We ran DFT (PBEsol) on Y2Hf3TiRh6 (I4mm) and found that its DOS near E<sub>F</sub> (about ±0.4 eV) is 0.802 states/eV per atom.
We ran DFT (LDA) on TaPt<sub>3</sub>TeSe<sub>7</sub> (Pm, #6) and found that its DOS near E<sub>F</sub> (about ±0.4 eV) is 0.402 states/eV per atom.
We ran AM05 on ordered NbSe<sub>0.5</sub>S<sub>0.5</sub> (Cm, #8) and found that its DOS near E<sub>F</sub> (about ±0.4 eV) is 0.642 states/eV per atom.
When Pt<sub>2</sub>VSSe<sub>5</sub> (P3m1, #156) (spins alternating (0001) planes) is calculated with r²SCAN+rVV10, the DOS near E<sub>F</sub> (about ±0.4 eV) is 0.390 states/eV per atom and the maximum local spin moment is 1.695 μB.
We ran DFT (PBEsol) on Sn3Cd4S3Se4 (R3m) (on the lattice of Sn3Ge4S3Se4) and found that its DOS near E<sub>F</sub> (about ±0.4 eV) is 0.108 states/eV per atom.
When Al<sub>6</sub>Ag<sub>5</sub> (Immm, #71) is calculated with MS0, the DOS near E<sub>F</sub> (about ±0.4 eV) is 0.310 states/eV per atom.
When ordered CuS<sub>0.5</sub>Te<sub>0.5</sub> (R3m, #160) is calculated with hybrid DFT (HSE06), the DOS near E<sub>F</sub> (about ±0.4 eV) is 0.553 states/eV per atom.
When Rh<sub>2</sub>MnTi (Pmmm, #47) is calculated with DFT (r2SCAN), the DOS near E<sub>F</sub> (about ±0.4 eV) is 0.400 states/eV per atom and the maximum local spin moment is 3.802 μB.
When W<sub>2</sub>NbTa<sub>3</sub>C<sub>3</sub> (P3m1, #156) (P3m1 order with 12% unlike pairs) is calculated with DFT (PBEsol), the DOS near E<sub>F</sub> (about ±0.4 eV) is 0.348 states/eV per atom, the Voigt–Reuss–Hill shear modulus is 155.8 GPa, the polycrystalline Young's modulus (Hill) is 395.2 GPa, the C11 is 510.6 GPa, the C12 is 157.8 GPa and the C13 is 172.3 GPa.
When Al<sub>3</sub>NiCuIrSc<sub>3</sub> (P-62m, #189) is calculated with SOGGA, the DOS near E<sub>F</sub> (about ±0.4 eV) is 0.825 states/eV per atom.
When Fe<sub>2</sub>Sr<sub>2</sub>O<sub>5</sub> (Pbcm, #57) is calculated with r²SCAN+rVV10, the DOS near E<sub>F</sub> (about ±0.4 eV) is 0.173 states/eV per atom, the spin polarisation of the electronic states near the Fermi level is -62.96 % and the maximum local spin moment is 3.805 μB. In experiments on Fe2Sr2O5 (Pnma), the ordered moment is 4.5 μB (for Fe, 77 K).
We ran MS-B86bl on ZnPt<sub>6</sub>Nb (Amm2, #38) and found that its DOS near E<sub>F</sub> (about ±0.4 eV) is 0.460 states/eV per atom.
When Rh<sub>4</sub>La<sub>3</sub>Ge<sub>4</sub> (Immm, #71) (+3% biaxial strain in the (001) plane) is calculated with AM05, the DOS near E<sub>F</sub> (about ±0.4 eV) is 0.672 states/eV per atom.
When PdMoTe<sub>4</sub> (P2<sub>1</sub>/c, #14) is calculated with mBEEF, the DOS near E<sub>F</sub> (about ±0.4 eV) is 0.567 states/eV per atom.
We ran HSE12s on Ni<sub>7</sub>PtMnFe<sub>3</sub> (Pmmm, #47) (remark: doubtful: the cell isn't fully relaxed) and found that its DOS near E<sub>F</sub> (about ±0.4 eV) is 0.337 states/eV per atom, its spin polarisation of the electronic states near the Fermi level is -36.82 % and its maximum local spin moment is 4.378 μB.
When Ni<sub>3</sub>CoTi<sub>4</sub>Si<sub>4</sub> (Pm, #6) (-4.5% uniaxial strain along [010]) is calculated with DFT (PBEsol), the DOS near E<sub>F</sub> (about ±0.4 eV) is 0.614 states/eV per atom, the energy relative to the unstrained structure is 14.39 meV atom⁻¹ and the tension-positive uniaxial stress is -7.380 GPa.
When GeAs<sub>2</sub>S<sub>2</sub>Te<sub>2</sub> (Pmm2, #25) is calculated with TM, the DOS near E<sub>F</sub> (about ±0.4 eV) is 0.284 states/eV per atom.
We ran DFT (r2SCAN) on FeS2I (C2/m) (+3% biaxial strain in the (001) plane) and found that its DOS near E<sub>F</sub> (about ±0.4 eV) is 0.457 states/eV per atom and its maximum local spin moment is 0.995 μB.
When NiNb<sub>2</sub> (Cmmm, #65) (Cmmm order) is calculated with optB86b-vdW, the DOS near E<sub>F</sub> (about ±0.4 eV) is 1.106 states/eV per atom.
We ran rev-vdW-DF2 on Zr2Pt2Te3Se5 (Pm) and found that its DOS near E<sub>F</sub> (about ±0.4 eV) is 0.258 states/eV per atom.
We ran optB86b-vdW on Ag<sub>5</sub>PtNi<sub>3</sub> (Imm2, #44) (no spin) and found that its DOS near E<sub>F</sub> (about ±0.4 eV) is 1.121 states/eV per atom.
When Cu<sub>2</sub>AgAlNi<sub>12</sub> (P-1, #2) is calculated with DFT (PBEsol), the DOS near E<sub>F</sub> (about ±0.4 eV) is 1.299 states/eV per atom, the spin polarisation of the electronic states near the Fermi level is -41.63 % and the maximum local spin moment is 0.484 μB.
When ordered Mg<sub>0.5</sub>Zn<sub>0.5</sub>LaIn (Cmme, #67) is calculated with DFT (LDA), the DOS near E<sub>F</sub> (about ±0.4 eV) is 0.966 states/eV per atom.
When YIn<sub>3</sub>Sc<sub>2</sub>Sb<sub>6</sub> (P3m1, #156) is calculated with SCAN, the DOS near E<sub>F</sub> (about ±0.4 eV) is 0.445 states/eV per atom.
When In<sub>3</sub>B<sub>3</sub>N<sub>4</sub>As<sub>2</sub> (Amm2, #38) is calculated with DFT (LDA), the DOS near E<sub>F</sub> (about ±0.4 eV) is 0.182 states/eV per atom.
We ran DFT (PBEsol) on Pb9SnBi2 (P4/mmm) (remark: doubtful: the k-mesh, or the interpolation on it, may be too coarse) and found that its DOS near E<sub>F</sub> (about ±0.4 eV) is 0.501 states/eV per atom.
We ran SCAN+rVV10 on In<sub>6</sub>Rh<sub>4</sub>Sc<sub>3</sub>Zr<sub>3</sub> (Amm2, #38) (at 16 GPa) and found that its DOS near E<sub>F</sub> (about ±0.4 eV) is 0.495 states/eV per atom.
We ran rMS-RPBEl on Zn<sub>2</sub>CuRu (Pm-3m, #221) and found that its DOS near E<sub>F</sub> (about ±0.4 eV) is 0.649 states/eV per atom, its spin polarisation of the electronic states near the Fermi level is -15.47 % and its maximum local spin moment is 0.895 μB.
When MgZr2Pt9 (P4/mmm) (+1% biaxial strain in the (110) plane) is calculated with DFT (PBEsol), the DOS near E<sub>F</sub> (about ±0.4 eV) is 0.535 states/eV per atom, the energy relative to the unstrained structure is 4.058 meV atom⁻¹ and the mean in-plane stress σ<sub>∥</sub> (positive = tensile) is 4.078 GPa.
When Zn<sub>2</sub>Co<sub>3</sub>Nb<sub>2</sub> (R-3m, #166) (spins alternating (10-10) planes) is calculated with DFT (PBEsol), the DOS near E<sub>F</sub> (about ±0.4 eV) is 0.623 states/eV per atom, the maximum local spin moment is 0.551 μB and the energy relative to the ferromagnetically initialized state is 10.93 meV per Co atom.
When Cu2CdSiSe4 (Ama2) is calculated with DFT (PBEsol), the DOS near E<sub>F</sub> (about ±0.4 eV) is 0.351 states/eV per atom, the Voigt–Reuss–Hill shear modulus is 18.54 GPa, the polycrystalline Young's modulus (Hill) is 50.62 GPa, the Poisson's ratio (Voigt–Reuss–Hill average) is 0.365, the longitudinal sound speed in the polycrystalline material is 4.005 km/s and the speed of sound (shear waves, polycrystal) is 1.846 km/s.
We ran hybrid DFT (HSE06) on Y<sub>4</sub>SiPTeSe (Imma, #74) (C2/m order with 50% unlike pairs) and found that its DOS near E<sub>F</sub> (about ±0.4 eV) is 0.239 states/eV per atom.